Computed values

RPBE//rev-vdW-DF2 gives the formation of SiH2* and hfac* from SiH2OC(CF3)(CHC(CF3)(O))* on the (0001) facet of Ru (hfac: hexafluoroacetylacetonate) an activation energy from the adsorbed reactant of 0.43 eV.
optB88-vdW//rev-vdW-DF2 predicts that CHOH* dissociation to COH* + H* on Si-terminated IrSi(011) (cell axes ordered b < a < c) (remark: the same calculation in rev-vdW-DF2 missed its lab check) has an activation energy from the adsorbed reactant of 1.21 eV.
rev-vdW-DF2 gives the reaction Hf(NH2)Cl3* → Hf(NH2)Cl2* + Cl* on Hf/N-terminated HfN(100) (remark: this method missed its lab check; the program warned about an electronic state) an activation energy from the adsorbed reactant of 1.18 eV.
rev-vdW-DF2 gives the reaction TiCpCl3* → TiCpCl2* + Cl* on Al-terminated γ-TiAl(110) (remark: this method missed its lab check; only an estimate, as no saddle converged) an activation energy from the adsorbed reactant of 0.16 eV and an E_a,app (from the gas-phase reactant) of -0.76 eV.
rev-vdW-DF2 gives the reaction CHNH2* → CNH2* + H* on Ru/Si-terminated CsCl-type RuSi(110) (remark: this method missed its lab check) an activation energy from the adsorbed reactant of 0.45 eV.
r2SCAN+rVV10//rev-vdW-DF2 predicts that NH* dissociation to H* and N* on the Al-terminated θ-CuAl2(001) surface (remark: the same calculation in rev-vdW-DF2 missed its lab check) has an activation energy from the adsorbed reactant of 2.03 eV.
optB88-vdW//rev-vdW-DF2 gives C2H5* dissociation to C2H4* + H* over Si-terminated TiSi(210) (lattice constants b < c < a) (remark: the same calculation in rev-vdW-DF2 missed its lab check) an activation energy from the adsorbed reactant of 0.65 eV.
rev-vdW-DF2 gives CH3C* → CH3* + C* on Al/Rh-terminated RhAl(110) (remark: this method missed its lab check) an activation energy from the adsorbed reactant of 1.98 eV.
rev-vdW-DF2 gives *CH2CHCHC → *CHCHCHC + *H on RuAl(100) (Al-terminated) (remark: this method missed its lab check) an activation energy from the adsorbed reactant of 1.22 eV.
rev-vdW-DF2 gives the bond scission of adsorbed CHCH2CHC that gives CCH2CHC* and H* on iridium (211) (remark: this method missed its lab check) an activation energy from the adsorbed reactant of 0.27 eV.
r2SCAN+rVV10//rev-vdW-DF2 gives the dissociation of Al(Me-amd)I* into AlI* and Me-amd* on Al/Ni-terminated NiAl(110) (Me-amd: N,N'-dimethylacetamidinate) (remark: the same calculation in rev-vdW-DF2 missed its lab check; only an estimate, as no saddle converged; the top lies below the separated reactants or products) an activation energy from the adsorbed reactant of 0.51 eV.
optB88-vdW//rev-vdW-DF2 predicts that the reaction MoO2Cl2* → MoOCl2* + O* on Mo(110) precovered with 10.7 O per nm² (1.12 nm² cell) (remark: the same calculation in rev-vdW-DF2 missed its lab check on clean surfaces' barriers; the layer rearranges into a higher form than its reference, and a lower one may exist; an adsorbed state may be short-lived; it may split as it lands; the layer has a lower arrangement that the search missed; the barrier may be far too high, as the path may not begin at the reactant's lowest pose) has an activation energy from the adsorbed reactant of 0.56 eV.